Q: What does PBEsol on HSE06 geometries give for an O vacancy with added Cl (charge +1; 0.6 Å into the orthorhombic Hf0.5Zr0.5O2 from the interface; nearest its centre are Cl at 0.0 Å, Zr at 2.4 Å and Hf at 2.5 Å) in a stack of orthorhombic Hf0.5Zr0.5O2(100) on amorphous SiO2 (remark: atoms' shifts narrowly missed their lab check; one small model of the interface; the alloy is an ordered stand-in)?
A: The initial-state Zr 3d binding-energy shift caused by the defect (one atom 2.4 Å from the defect's centre) is 0.45 eV, the initial-state Hf 4f binding-energy shift caused by the defect (one atom 2.5 Å from the defect's centre) is 0.67 eV, the initial-state O 1s binding-energy shift caused by the defect (one atom 2.7 Å from the defect's centre, the lower in value of 2 sorts there) is 0.10 eV, the initial-state O 1s binding-energy shift caused by the defect (one atom 2.7 Å from the defect's centre, the higher in value of 2 sorts there) is 0.30 eV, the initial-state O 1s binding-energy shift caused by the defect (mean over 2 atoms 2.8 Å from the defect's centre) is 0.15 eV and the initial-state Si 2p binding-energy shift caused by the defect (one atom 2.8 Å from the defect's centre) is 0.35 eV.